Calculated properties

DFT-PBEsol predicts that the band of the Si-O stretch of OH bonded to Si (mixed with the bend of OH bonded to Si; motion of the slab's own bonds; 4 modes per cell) at the reacting site before the step O-H* + Si(nPr)(OMe)3 → O-Si(nPr)(OMe)2* + MeOH on α-cristobalite SiO2(101) with 4.9 single silanols per nm² (1.6 nm² cell) has an average length of the bonds undergoing the stretching vibration of 1.642 Å. DFT-PBEsol predicts that the band of the antisymmetric Si-N stretch of NH bonded to two Si (one mode per cell) on amorphous Si₃N₄ surface terminated with 4.3 NH₂ and 4.3 NH groups per nm² (simulation cell of 1.2 nm²) (remark: one small patch, and a learned potential made the glass) has an average length of the bonds undergoing the stretching vibration of 1.701 Å.